Calculated properties

Crystal & System & Functional & Remark & Activation energy of the defect's diffusivity (charge +2, 100 to 400 °C) [eV] & Log10 of the diffusivity's Arrhenius prefactor in cm²/s (charge +2, 100 to 400 °C) \\
\hline
an O vacancy in amorphous InGaZnO4 of low density (5.53 g/cm³) & 168-atom sample no. 6 & HSE06 (relaxed in HSE06) + transition-state theory with r²SCAN prefactors & a learned potential made the glass; not checked against measurements & 1.31 & -1.8 \\
an O vacancy in amorphous Ga2O3 & 180-atom sample no. 3 & HSE06 (relaxed in HSE06) + transition-state theory with r²SCAN prefactors & a learned potential made the glass; not checked against measurements & 1.60 & -2.0 \\